First-principles data

Task: estimate the DFT (PBEsol) result for Mg2AsI [R3m].
Answer: shear modulus (Hill average) 9.32 GPa, Young's modulus (Hill average) 24.81 GPa, elastic constant C11 56.88 GPa, elastic constant C12 31.64 GPa and elastic constant C13 9.70 GPa

Q: What does DFT (PBE) give for the (010) surface of Ag2O3 [Fdd2] (9.7 Å film)?
A: The surface energy is 1.0 J/m².

Task: estimate the PBE+D3(BJ) result for WHf3S5Se3 [Pm].
Answer: formation energy -1.1 eV per atom

Task: estimate the HSE06 hybrid DFT result for Cd3CoSe2S2 [Amm2].
Answer: computed band gap 1.9 eV

Q: What does rev-vdW-DF2 give for PbSn2O3 [P21/m]?
A: The volume is 19 Å³ per atom.

Q: What does HSE06@PBE give for the (11-20) Ga2CS surface [R3m] (slab thickness = 3.5 Å)?
A: The ionization energy is 6.0 eV.

Task: estimate the DFT (PBEsol) result for a tin-on-titanium substitution in CuTi2S4 [I41/amd] (1 in every 8 substituted).
Answer: lattice constant a 7.039 Å, lattice constant c 9.948 Å, mean distance from the doped site to its 6 nearest neighbours 2.588 Å and change in volume per atom 2.325 %

Q: What does DFT (PBE) give for AlGaN2 [Cm]?
A: The volume is 11 Å³ per atom.

Q: What does MACE-MPA-0 (machine-learned potential) give for a neutral arsenic-site vacancy in AlAs [I-4m2] (Al-rich chemical potentials, 32 atoms per supercell, biaxial ε∥ = -1% in (001))?
A: The formation energy is 2.3 eV.

Q: What does r2SCAN meta-GGA give for BaFe2S4 [I4/m]?
A: The computed band gap is 0.0 eV.

Task: estimate the LAK result for a neutral tantalum-site vacancy in TaWMoN3 [Pmn21] (periodic cell with 24 atoms).
Answer: density of states within about 0.4 eV of the Fermi level 0.304 states/eV per atom

Q: What does DFT (PBE) give for the (11-20) surface of AgAl [R-3m] (4.4 Å film)?
A: The surface energy is 1.0 J/m².

Experimentally, Fe (Im-3m) has a mean surface energy of 2 J/m² (rounded value).
Q: What does PET-OMat-S (machine-learned potential) give for the (111) bcc Fe surface (slab thickness = 8.9 Å)?
A: The surface energy is 2.8 J/m².

Task: estimate the rSCAN result for TiAl [Amm2].
Answer: density of states within about 0.4 eV of the Fermi level 0.835 states/eV per atom

Task: estimate the rev-vdW-DF2 result for MnBi2S2Te2 [R3m].
Answer: lattice constant a 4.115 Å, lattice constant c 38.80 Å, density 6.935 g/cm³, mean distance to the nearest neighbour 2.818 Å and mean spacing of the layers 12.93 Å

Q: What does HSE06@PBE give for an atomically thin sheet of SnPtS4 [P2/m] (1 ML)?
A: The computed band gap is 2.1 eV.